Compound, Case, Method, Remark, Reaction threshold energy from thermochemistry at 0 K [eV]
gas-phase dissociative ionization e⁻ + SiPh(OMe)2 → Si(OMe)2⁺ + Ph + 2 e⁻, -, ωB97M-V//ωB97X-D3(BJ), not checked against measurements, 10.59
"e + ClF2 → F + ClF+ + 2e (dissociative ionization, gas phase)", -, PBE0-D3(BJ)//ωB97X-D3(BJ), not checked against measurements, 13.40
"dissociative electron ionisation of an isolated SiFClI molecule giving neutral SiClI, F⁺ and 2 outgoing electrons", -, r2SCAN-D4//ωB97X-D3(BJ), not checked against measurements, 22.43
dissociative electron attachment to gas-phase (LiF)2 yielding LiF⁻ and LiF, -, CCSD(T)//ωB97X-D3(BJ), not checked against measurements, 2.24
gas-phase dissociative ionization e⁻ + SeH(OMe) → Se(OMe) + H⁺ + 2 e⁻, -, CCSD(T)//ωB97X-D3(BJ), not checked against measurements, 16.57
gas-phase DEA pathway of W(CO)4(PF3) with W(CO)4⁻ as the ionic fragment and PF3 as the neutral fragment, -, r2SCAN-D4//ωB97X-D3(BJ), not checked against measurements, -0.33
electron ionization of gaseous CF3CHFCHF2 with neutral loss of CF3CHF to leave CHF2⁺ and 2 free electrons, "parent molecule: 1,1,1,2,3,3-hexafluoropropane", ωB97M-V//ωB97X-D3(BJ), -, 12.51
gas-phase dissociative electron attachment e⁻ + SiMe2Br → SiMeBr⁻ + CH3, -, r2SCAN-D4//ωB97X-D3(BJ), not checked against measurements, 1.33
the gas-phase dissociative ionization e⁻ + SiH3(NC4H8) → SiH2(NC4H8)⁺ + H + 2 e⁻, ligand: pyrrolidino, CCSD(T)//ωB97X-D3(BJ), not checked against measurements, 9.89
TiCl2(OSiH3)⁻ + Cl dissociation channel of electron attachment to an isolated TiCl3(OSiH3) molecule, -, CCSD(T)//ωB97X-D3(BJ), not checked against measurements; some of this molecule's thresholds have a large triples correction, 2.50
electron-induced dipolar dissociation of gaseous Ni(OH)2 into Ni(OH)⁺ and OH⁻, -, CCSD(T)//ωB97X-D3(BJ), not checked against measurements, 10.79
"dissociative electron ionisation of an isolated AsOBr2 molecule giving neutral AsBr2, O⁺ and 2 outgoing electrons", -, r2SCAN-D4//ωB97X-D3(BJ), not checked against measurements, 17.25
the gas-phase dissociative electron attachment e⁻ + SbOBr2 → SbOBr + Br⁻, -, PBE0-D3(BJ)//ωB97X-D3(BJ), not checked against measurements, -1.86
the gas-phase dissociative electron attachment e⁻ + LaF2 → LaF⁻ + F, -, r2SCAN-D4//ωB97X-D3(BJ), not checked against measurements, 5.92
electron ionization of gaseous SiCl2(CO) with neutral loss of SiCl2 to leave CO⁺ and 2 free electrons, -, CCSD(T)//ωB97X-D3(BJ), not checked against measurements, 14.02
the gas-phase ion-pair formation e⁻ + HfCp2F2 → HfCpF2⁺ + Cp⁻ + e⁻, -, B2GP-PLYP-D3(BJ)//ωB97X-D3(BJ), not checked against measurements, 9.04
the gas-phase dissociative ionization e⁻ + TeO2Br → TeO2⁺ + Br + 2 e⁻, -, B2GP-PLYP-D3(BJ)//ωB97X-D3(BJ), not checked against measurements, 11.40
gas-phase ion-pair formation e⁻ + YHEt2 → YHEt⁺ (rearranged) + C2H5⁻ + e⁻, -, B2GP-PLYP-D3(BJ)//ωB97X-D3(BJ), not checked against measurements, 8.68
the gas-phase dissociative electron attachment e⁻ + AsH(SiH3) → AsH⁻ + SiH3, -, r2SCAN-D4//ωB97X-D3(BJ), not checked against measurements, 1.47
gas-phase dissociative electron attachment e⁻ + SnH2Me → SnHMe⁻ + H, -, CCSD(T)//ωB97X-D3(BJ), not checked against measurements, 1.03
gas-phase dissociative electron attachment e⁻ + InMe2(OH2) → InMe(OH2) + CH3⁻, -, PBE0-D3(BJ)//ωB97X-D3(BJ), not checked against measurements, 1.24
gas-phase dissociative ionization e⁻ + ScMe2(OH) → ScMe(OH) + CH3⁺ + 2 e⁻, -, PBE0-D3(BJ)//ωB97X-D3(BJ), not checked against measurements, 12.81
the gas-phase dissociative electron attachment e⁻ + HfCl3(NH2) → HfCl2(NH2) + Cl⁻, -, PBE0-D3(BJ)//ωB97X-D3(BJ), not checked against measurements, 1.70
PO2⁻ + I dissociation channel of electron attachment to an isolated PO2I molecule, -, B2GP-PLYP-D3(BJ)//ωB97X-D3(BJ), not checked against measurements, -1.16
the gas-phase dissociative electron attachment e⁻ + GeFI → GeF + I⁻, -, B2GP-PLYP-D3(BJ)//ωB97X-D3(BJ), not checked against measurements, -0.01
gas-phase dissociative electron attachment e⁻ + SiMe2(OMe)2 → SiMe2(OMe)⁻ + OCH3, -, PBE0-D3(BJ)//ωB97X-D3(BJ), not checked against measurements, 4.05
the gas-phase ion-pair formation e⁻ + GeCl4(NHMe2) → GeCl4⁻ + HNMe2⁺ + e⁻, -, ωB97M-V//ωB97X-D3(BJ), not checked against measurements, 6.60
breakup of a free Sb(NH2) molecule into atomic antimony and NH2⁻ on electron capture, -, PBE0-D3(BJ)//ωB97X-D3(BJ), not checked against measurements; a ground state's spin is unsure, 1.81
"e + NiFCl → F + NiCl+ + 2e (dissociative ionization, gas phase)", -, r2SCAN-D4//ωB97X-D3(BJ), not checked against measurements, 13.92
the gas-phase dissociative electron attachment e⁻ + CO(OH)2 → HOCO⁻ + OH, parent molecule: carbonic acid, B2GP-PLYP-D3(BJ)//ωB97X-D3(BJ), not checked against measurements, 3.31
gas-phase dissociative ionization e⁻ + BMe2(O2CH) → BMe2⁺ + O2CH + 2 e⁻, -, CCSD(T)//ωB97X-D3(BJ), not checked against measurements, 11.89
CuF⁻ + Cl dissociation channel of electron attachment to an isolated CuFCl molecule, -, r2SCAN-D4//ωB97X-D3(BJ), not checked against measurements; an electronic state is unsure, 1.87